Simulation summary

## O vacancy with 2 N in place of 2 O beside it near the interface of amorphous HfO2 on monolayer MoS2, within non-crystalline HfO2, 1.1 Å from interface no. 1
HISS results
remark: one site in one model; a metastable level in HSE06; includes a wider rearrangement of the stack; the same calculation in HSE06 missed its lab check
ε(+1/0) − E_VBM (monolayer MoS2): 1.15 eV

## an O vacancy near the interface of amorphous SiO2 on monolayer MoS2, 4.1 Å into the amorphous SiO2 from interface 1, at a site bonded to 2 Si
TASK results
remark: one site in one model; one charge is only metastable; the same calculation in HSE06 missed its lab check
ε(+1/0) − E_VBM (monolayer MoS2): -2.13 eV

## O vacancy near the interface of amorphous Al2O3 on monolayer MoS2, site in the amorphous Al2O3 film, 3.7 Å off interface 1, CN = 3 (Al)
HSE06+D3(BJ) results
remark: one site in one model; one charge is only metastable; includes a wider rearrangement of the stack; the defect moves or rebonds away from this site; not converged with the cell's size; a lower structure may be missing; this method missed its lab check
ε(+2/+1) − E_VBM (monolayer MoS2): 3.81 eV
thermodynamic (+2/+1) charge-state transition level below the CB minimum of single-layer MoS2: -1.69 eV
+2/+1 trap level above the valence band edge of amorphous Al2O3: 4.52 eV
E_C − E_t (+2/+1, a-Al2O3): 0.92 eV
ε(+2/0) − E_VBM (monolayer MoS2): 3.16 eV
thermodynamic (+2/0) charge-state transition level below the CB minimum of single-layer MoS2: -1.04 eV